Formula; System; Method; Remark; Result
distorted cubic TaN(100) without adsorbates; "Si atom (bonded to N and 3 C; one of 2 alike) of intact adsorbed SiMe3(NHSiMe3), coverage 0.65 per nm²"; r²SCAN on r²SCAN+rVV10 geometries; "the thin slab distorts; the surface is metastable, as it has a lower form; at best metastable, as a reacted form is lower; the hole is probably overscreened in this small cell"; "atoms-in-molecules (AIM) charge on Si with the core vacancy present and its charge counted 2.04 e; number of electrons gained by the adsorbate on core-hole formation from Bader analysis, which overestimates the charge transfer 0.45"
monoclinic hafnium oxide; native hafnium interstitial (Hf_i), net spin 1 μB at charge +1 and 0 μB at charge 0, in a metastable form at charge 0; hybrid DFT (HSE06); such values missed their lab check; "relaxation energy in charge state +1, from the equilibrium geometry of charge state 0 0.75 eV; dimensionless Huang–Rhys coupling constant S for the defect relaxing in charge state +1 from its charge 0 geometry 21; effective phonon energy at charge +1, +1/0 configuration coordinate 26 meV; relaxation energy in charge state 0, from the equilibrium geometry of charge state +1 0.64 eV; dimensionless Huang–Rhys coupling constant S for the defect relaxing in charge state 0 from its charge +1 geometry 18; effective phonon energy at charge 0, +1/0 configuration coordinate 24 meV"